First-principles data

* hexagonal Ta₂AlC in P6₃/mmc, chlorine interstitial, most stable site, Cl next to 2 Ta and 3 Al, Cl taken from HCl with release of H2: r2SCAN meta-GGA (remark: not checked against measurements) dissolution energy neglecting zero-point vibrations 3.12 eV, E_sol (with ZPE) 3.12 eV
* interstitial Ir atom in a-SiOₓ (x = 1.75), charge +1, Fermi level at mid-gap, mean over cells' lowest sites: r²SCAN+rVV10 on r²SCAN geometries (remark: not checked against measurements; the glass is a bond-switching model) solution energy referenced to bulk Ir 3.17 eV, dissolution energy with respect to a free Ir atom -4.41 eV
* tetragonal Ru₂Al₃ in I4/mmm, lithium replacing ruthenium: optB86b-vdW on r²SCAN geometries (remark: not checked against measurements) solution energy of Li relative to bulk Li and bulk Ru 1.41 eV
* ZrSi2 in Cmcm, He trapped at a vacancy of Si, the lowest of the inequivalent Si sites, He next to 4 Zr and 6 Si, including the vacancy's formation, He taken from He gas, removed Si referred to the pure element: PBEsol on rescaled r²SCAN geometries (remark: not checked against measurements) dissolution energy neglecting zero-point vibrations 2.54 eV, zero-point-corrected dissolution energy (zero-point term from r²SCAN) 2.60 eV